formula  system  method  remark  σ_n(T = 300 K) for direct multiphonon capture of an electron at a defect of charge +1 [cm²]
monoclinic hafnium(IV) oxide  (C_O + H_i) complex, on the O site with 3 Hf neighbours at a mean 2.08 Å, net spin 0 μB at charge +1 and 1 μB at charge 0  DD-r2SCAN + one-dimensional multiphonon theory with HSE06 coupling  it has rearranged away from the named sites; a lower electronic state was found; one charge is never the lowest (negative U); the carrier changes its orbital on the way; one vibration describes it poorly; from an extrapolated curve; other routes probably dominate; near or past the s-wave limit, so it only shows fast capture; such values missed their lab check badly, and real capture can be far faster  2.1e-13